First-principles data

Crystal, Symmetry, Case, Theory, Remark, Result
YAG (Y3Al5O12), "Ia-3d, #230", W_{Y}, DD-RSH-CAM, -, "nearest-neighbour W–O distance, charge state +3 2.02 Å; distance of the W atom from the lattice site, charge +3 0.01 Å; nearest-neighbour W–O distance, charge state +2 2.06 Å; distance of the W atom from the lattice site, charge +2 0.00 Å; nearest-neighbour W–O distance, charge state +1 2.16 Å; distance of the W atom from the lattice site, charge +1 0.00 Å"
HfO2, "P4_2/nmc, #137", W_{Hf}, HSE06, this charge state isn't settled, "nearest-neighbour W–O distance, charge state +2 1.82 Å; distance of the W atom from the lattice site, charge +2 0.20 Å; nearest-neighbour W–O distance, charge state +1 1.87 Å; distance of the W atom from the lattice site, charge +1 0.17 Å; nearest-neighbour W–O distance, charge state 0 2.02 Å; distance of the W atom from the lattice site, charge 0 0.01 Å"
HfZrO4, Cmmm, W on Zr's site, r2SCAN, -, "nearest-neighbour W–O distance, charge state +2 1.92 Å; distance of the W atom from the lattice site, charge +2 0.01 Å; nearest-neighbour W–O distance, charge state 0 2.03 Å; distance of the W atom from the lattice site, charge 0 0.00 Å; nearest-neighbour W–O distance, charge state -1 2.12 Å; distance of the W atom from the lattice site, charge -1 0.00 Å"
Pb2ZrTiO6, "R3m, #160", "W_{Pb}, substitutional site 3a, coordination number 9 with O ligands, mean bond length at the site 2.77 Å", HSE06, -, "nearest-neighbour W–O distance, charge state 0 2.01 Å; distance of the W atom from the lattice site, charge 0 1.28 Å; nearest-neighbour W–O distance, charge state -3 2.09 Å; distance of the W atom from the lattice site, charge -3 1.44 Å; nearest-neighbour W–O distance, charge state -4 2.11 Å; distance of the W atom from the lattice site, charge -4 1.51 Å"
B-Ta2O5, -, W_{Ta}, HSE06, -, "nearest-neighbour W–O distance, charge state -2 1.96 Å; distance of the W atom from the lattice site, charge -2 0.13 Å; nearest-neighbour W–O distance, charge state -3 1.98 Å; distance of the W atom from the lattice site, charge -3 0.30 Å"
Dy2O3, Ia-3, interstitial W, r2SCAN, -, "nearest-neighbour W–O distance, charge state +6 1.93 Å; nearest-neighbour W–O distance, charge state +5 1.93 Å; nearest-neighbour W–O distance, charge state +3 2.13 Å; nearest-neighbour W–O distance, charge state +2 2.17 Å; nearest-neighbour W–O distance, charge state +1 2.23 Å; nearest-neighbour W–O distance, charge state 0 2.28 Å"
alpha-Al2O3, -, W_{i}, r2SCAN, the guest may have taken a host atom's site, "nearest-neighbour W–O distance, charge state +5 1.85 Å; nearest-neighbour W–O distance, charge state +4 1.91 Å; nearest-neighbour W–O distance, charge state +3 2.01 Å"
monoclinic Ga2O3, -, "W_{Ga}, 4i lattice site, nearest-neighbour shell of 6 O atoms, mean separation 2.00 Å", r2SCAN, -, "nearest-neighbour W–O distance, charge state +3 1.85 Å; distance of the W atom from the lattice site, charge +3 0.05 Å; nearest-neighbour W–O distance, charge state +2 1.91 Å; distance of the W atom from the lattice site, charge +2 0.03 Å; nearest-neighbour W–O distance, charge state +1 1.98 Å; distance of the W atom from the lattice site, charge +1 0.03 Å"
ferroelectric LiTaO3, R3c, W on Li's site, DD-RSH-CAM, -, "nearest-neighbour W–O distance, charge state +5 1.82 Å; distance of the W atom from the lattice site, charge +5 0.16 Å; nearest-neighbour W–O distance, charge state +4 1.83 Å; distance of the W atom from the lattice site, charge +4 0.19 Å; nearest-neighbour W–O distance, charge state +3 1.96 Å; distance of the W atom from the lattice site, charge +3 0.21 Å"
ferroelectric LiNbO3, "R3c, #161", W_{Nb}, DD-RSH-CAM, -, "nearest-neighbour W–O distance, charge state -2 1.95 Å; distance of the W atom from the lattice site, charge -2 0.14 Å"
tetragonal rutile SnO2, -, W_{Sn}, r2SCAN, this charge state isn't settled, "nearest-neighbour W–O distance, charge state +1 1.96 Å; distance of the W atom from the lattice site, charge +1 0.00 Å"